Calculated properties

RuPtO4 (space group Cmmm) by PBEsol => D(E) averaged from about 0.2 eV below to about 0.2 eV above EF 0.631 states/eV per atom
rock salt VC, under +2.25% shear between [110] and [001] by LDA => D(E) averaged from about 0.2 eV below to about 0.2 eV above EF 0.547 states/eV per atom, mean magnitude of the group velocity on the Fermi surface 4.764 10⁵ m/s